1. Ti$_3$VC$_4$ [Cmmm]: PBEsol+DMFT at 600 K with a fixed double counting magnetic-ion share of the DMFT DOS at the gap edge where that share is smaller (0 if gapless or if a wide band sets the gap) 0.00 %